At the r²SCAN level, CrLuO₄Cl [C2/m, No. 12] shows an electric field gradient Vzz at Lu of -5.85 ×10²¹ V/m², an EFG asymmetry parameter η at the Lu site of 0.96, an abs(CQ) for Lu of 494 MHz, a highest nuclear quadrupole resonance frequency of lutetium of 95.3 MHz, an electric field gradient Vzz at Cr of 3.44 ×10²¹ V/m² and an EFG asymmetry parameter η at the Cr site of 0.50.
According to r²SCAN, TiPtSr₂O₆ [P2₁/c, No. 14] has an electric field gradient Vzz at Sr of -2.88 ×10²¹ V/m², an EFG asymmetry parameter η at the Sr site of 0.45, an abs(CQ) for Sr of 21.3 MHz, a highest nuclear quadrupole resonance frequency of strontium of 3.49 MHz, an electric field gradient Vzz at Ti of 0.22 ×10²¹ V/m² and an EFG asymmetry parameter η at the Ti site of 0.48.